Calculated properties

crystal  symmetry  method  calculated band gap [eV]  experimental value
ordered GaAs0.2Sb0.8  I-4, no. 82  LDA  0.00  GaAs0.2Sb0.8 (alloy, F-43m): band gap = 0.68 eV (polycrystal, 300 K, optical)
SnGe2STe2  P-3m1, no. 164  mBEEF  0.00  -